LAK on r2SCAN geometries gives a Ga atom (bonded to 4 O; 3.11 Å from the defect) at interstitial H (charge -1; as H on metal; nearest metals Ga at 1.6 Å, Zn at 1.8 Å, Zn at 2.9 Å, Ga at 3.1 Å and Zn at 3.5 Å) in a-InGaZnO4 (remark: such values missed their lab check; a learned potential made the glass; usually not the lowest form at this charge; includes a lasting rearrangement of the glass) a ⁷¹Ga NMR quadrupolar coupling parameter C_Q of 27.0 MHz. rev-vdW-DF2 predicts that cyclo[CH2CH2CH2CHCH]* -> cyclo[CH2CH2CHCHCH]* + H* on Al-terminated RuAl(100) (remark: this method missed its lab check) has an E_a from the adsorbed reactant of 0.90 eV and a transition-state energy referenced to the vapor-phase reactant of -0.15 eV.